Simulation summary

r²SCAN predicts that the 193Ir Mössbauer effect in NbIrP (space group P6̄2m, hexagonal) has a nuclear quadrupole splitting of Ir of -2.22 mm/s, a V_zz(Ir) of -14.3 ×10²¹ V/m² and an asymmetry parameter of the electric field gradient at Ir of 0.21.
r²SCAN gives the 193Ir Mössbauer effect in ZrTi₂Ir₂In₃ (space group Amm2, orthorhombic) a nuclear quadrupole splitting of Ir of 2.49 mm/s, a V_zz(Ir) of 15.9 ×10²¹ V/m² and an asymmetry parameter of the electric field gradient at Ir of 0.28.
r²SCAN predicts that the 197Au Mössbauer effect in Ni₄AuAl₅ (space group P4/mmm, tetragonal) has a nuclear quadrupole splitting of Au of 0.42 mm/s, a V_zz(Au) of 4.00 ×10²¹ V/m² and an asymmetry parameter of the electric field gradient at Au of 0.00.
r²SCAN predicts that the 193Ir Mössbauer effect in Ba₆IrPd₂Au (space group R3, rhombohedral) has a nuclear quadrupole splitting of Ir of -0.61 mm/s, a V_zz(Ir) of -3.95 ×10²¹ V/m² and an asymmetry parameter of the electric field gradient at Ir of 0.00.
r²SCAN predicts that the 193Ir Mössbauer effect in La₂IrPt₄Ga₃ (space group P4̄m2, tetragonal) has a nuclear quadrupole splitting of Ir of -0.87 mm/s, a V_zz(Ir) of -5.63 ×10²¹ V/m² and an asymmetry parameter of the electric field gradient at Ir of 0.00.
r²SCAN predicts that the 193Ir Mössbauer effect in La₃Ir₂Pt₂Si₄ (space group Immm, orthorhombic) has a nuclear quadrupole splitting of Ir of 0.37 mm/s, a V_zz(Ir) of 2.37 ×10²¹ V/m² and an asymmetry parameter of the electric field gradient at Ir of 0.35.
r²SCAN predicts that the 197Au Mössbauer spectrum of Mg5Au2 (space group Ibam) has a nuclear quadrupole splitting of Au of -0.73 mm/s, a V_zz(Au) of -6.88 ×10²¹ V/m² and an asymmetry parameter of the electric field gradient at Au of 0.05.
r²SCAN+rVV10 gives the 193Ir Mössbauer spectrum of Y4IrTe2Se (space group P2/m) a nuclear quadrupole splitting of Ir of -1.82 mm/s, a V_zz(Ir) of -11.8 ×10²¹ V/m² and an asymmetry parameter of the electric field gradient at Ir of 0.02.
r²SCAN gives the 193Ir Mössbauer effect in Y₂IrO₆ (space group P2₁/c, monoclinic) a nuclear quadrupole splitting of Ir of -1.28 mm/s, a V_zz(Ir) of -8.10 ×10²¹ V/m² and an asymmetry parameter of the electric field gradient at Ir of 0.38.
r²SCAN predicts that the 193Ir Mössbauer spectrum of SrNbIr2Al (space group I-4m2) has a nuclear quadrupole splitting of Ir of 3.06 mm/s, a V_zz(Ir) of 17.4 ×10²¹ V/m² and an asymmetry parameter of the electric field gradient at Ir of 0.94.
r²SCAN predicts that the 197Au Mössbauer spectrum of BaPdAuSn2 (space group P4/nmm) has a nuclear quadrupole splitting of Au of -0.15 mm/s, a V_zz(Au) of -1.41 ×10²¹ V/m² and an asymmetry parameter of the electric field gradient at Au of 0.00.
r²SCAN gives the 197Au Mössbauer effect in SrAu(SeO₃)₂ (space group C2/c, monoclinic) a nuclear quadrupole splitting of Au of 2.38 mm/s, a V_zz(Au) of 21.9 ×10²¹ V/m² and an asymmetry parameter of the electric field gradient at Au of 0.39.
r²SCAN gives the 193Ir Mössbauer effect in Co₂Ir (space group Cmcm, orthorhombic) a nuclear quadrupole splitting of Ir of -0.92 mm/s, a V_zz(Ir) of -5.34 ×10²¹ V/m² and an asymmetry parameter of the electric field gradient at Ir of 0.87.
r²SCAN gives the 197Au Mössbauer spectrum of MnCuAu2 (space group Pmmn) a nuclear quadrupole splitting of Au of -0.50 mm/s, a V_zz(Au) of -4.75 ×10²¹ V/m² and an asymmetry parameter of the electric field gradient at Au of 0.08.
r²SCAN gives the 193Ir Mössbauer effect in La₃IrGa (space group P1̄, triclinic) a nuclear quadrupole splitting of Ir of -4.83 mm/s, a V_zz(Ir) of -29.9 ×10²¹ V/m² and an asymmetry parameter of the electric field gradient at Ir of 0.55.
r²SCAN gives the 197Au Mössbauer spectrum of AuSnIrSe3 (space group Cmcm) a nuclear quadrupole splitting of Au of -3.13 mm/s, a V_zz(Au) of -26.5 ×10²¹ V/m² and an asymmetry parameter of the electric field gradient at Au of 0.85.
r²SCAN gives the 197Au Mössbauer effect in Y₂Au₂Ga₃ (space group C2/m, monoclinic) a nuclear quadrupole splitting of Au of -2.07 mm/s, a V_zz(Au) of -17.0 ×10²¹ V/m² and an asymmetry parameter of the electric field gradient at Au of 0.96.
r²SCAN predicts that the 193Ir Mössbauer effect in Hf₂IrGa₂ (space group P4/mnc, tetragonal) has a nuclear quadrupole splitting of Ir of 0.82 mm/s, a V_zz(Ir) of 5.31 ×10²¹ V/m² and an asymmetry parameter of the electric field gradient at Ir of 0.00.
r²SCAN gives the 197Au Mössbauer effect in La₄AuAl (space group P2₁/m, monoclinic) a nuclear quadrupole splitting of Au of 3.54 mm/s, a V_zz(Au) of 32.2 ×10²¹ V/m² and an asymmetry parameter of the electric field gradient at Au of 0.48.
r²SCAN predicts that the 197Au Mössbauer spectrum of Au2Zn8In (space group C2/m) has a nuclear quadrupole splitting of Au of -2.02 mm/s, a V_zz(Au) of -17.1 ×10²¹ V/m² and an asymmetry parameter of the electric field gradient at Au of 0.84.
r²SCAN predicts that the 197Au Mössbauer effect in CaLa₂Au₆ (space group P6/mmm, hexagonal) has a nuclear quadrupole splitting of Au of 3.49 mm/s, a V_zz(Au) of 32.7 ×10²¹ V/m² and an asymmetry parameter of the electric field gradient at Au of 0.21.
r²SCAN predicts that the 197Au Mössbauer effect in BaAuZn₁₁ (space group C2/m, monoclinic) has a nuclear quadrupole splitting of Au of -0.42 mm/s, a V_zz(Au) of -3.96 ×10²¹ V/m² and an asymmetry parameter of the electric field gradient at Au of 0.05.
r²SCAN+rVV10 predicts that the 197Au Mössbauer effect in CaLaAuSe₃ (space group P2₁/m, monoclinic) has a nuclear quadrupole splitting of Au of 2.46 mm/s, a V_zz(Au) of 23.1 ×10²¹ V/m² and an asymmetry parameter of the electric field gradient at Au of 0.14.
r²SCAN+rVV10 gives the 197Au Mössbauer effect in Ba₈SrAu₆ (space group R3̄, rhombohedral) a nuclear quadrupole splitting of Au of -0.50 mm/s, a V_zz(Au) of -4.68 ×10²¹ V/m² and an asymmetry parameter of the electric field gradient at Au of 0.16.
r²SCAN gives the 197Au Mössbauer effect in MnPt₆Au (space group P4/mmm, tetragonal) a nuclear quadrupole splitting of Au of 0.33 mm/s, a V_zz(Au) of 3.07 ×10²¹ V/m² and an asymmetry parameter of the electric field gradient at Au of 0.00.
r²SCAN gives the 193Ir Mössbauer effect in Rh₆IrPt (space group P4/mmm, tetragonal) a nuclear quadrupole splitting of Ir of -0.35 mm/s, a V_zz(Ir) of -2.30 ×10²¹ V/m² and an asymmetry parameter of the electric field gradient at Ir of 0.00.
r²SCAN gives the 197Au Mössbauer effect in BaAgAu₂Sn (space group I4̄m2, tetragonal) a nuclear quadrupole splitting of Au of 2.36 mm/s, a V_zz(Au) of 19.9 ×10²¹ V/m² and an asymmetry parameter of the electric field gradient at Au of 0.86.
r²SCAN predicts that the 197Au Mössbauer effect in Pt₄AuZn₅ (space group P4/mmm, tetragonal) has a nuclear quadrupole splitting of Au of 1.15 mm/s, a V_zz(Au) of 10.9 ×10²¹ V/m² and an asymmetry parameter of the electric field gradient at Au of 0.00.
r²SCAN predicts that the 193Ir Mössbauer effect in HfIrAu (space group I4mm, tetragonal) has a nuclear quadrupole splitting of Ir of -5.58 mm/s, a V_zz(Ir) of -36.2 ×10²¹ V/m² and an asymmetry parameter of the electric field gradient at Ir of 0.00.
r²SCAN predicts that the 193Ir Mössbauer effect in Sr₂IrIn₂ (space group C2/m, monoclinic) has a nuclear quadrupole splitting of Ir of -1.97 mm/s, a V_zz(Ir) of -12.8 ×10²¹ V/m² and an asymmetry parameter of the electric field gradient at Ir of 0.00.
r²SCAN predicts that the 197Au Mössbauer effect in Ag₆Au₂In (space group C2/c, monoclinic) has a nuclear quadrupole splitting of Au of -0.13 mm/s, a V_zz(Au) of -1.27 ×10²¹ V/m² and an asymmetry parameter of the electric field gradient at Au of 0.15.
r²SCAN predicts that the 193Ir Mössbauer effect in Hf₄Ir₂In₅ (space group P2/m, monoclinic) has a nuclear quadrupole splitting of Ir of 4.97 mm/s, a V_zz(Ir) of 30.4 ×10²¹ V/m² and an asymmetry parameter of the electric field gradient at Ir of 0.62.